Calculated properties

We ran r²SCAN+rVV10 shifted to the HSE06 gap on Na2Ni(CN)4·3H2O (No. 2) and found that its refractive index at 589 nm (nearly perpendicular to the bc plane) is 1.52, its refractive index at 589 nm (at 39° from b) is 1.70 and its refractive index at 589 nm (at 38° from c) is 1.72. We ran r²SCAN on Nb2Ru3Ga (No. 123) and found that its hydrostatic bulk modulus is 235 GPa.